First-principles data

Crystal  Symmetry  System  Functional  Mean distance to the nearest neighbour [Å]  Distance between the film's outermost nuclei [Å]  Shortest distance between two atoms [Å]
fluorite CdF2  Fm-3m  (111) surface, 9.5 Å film  PBE  2.379  7.975  2.378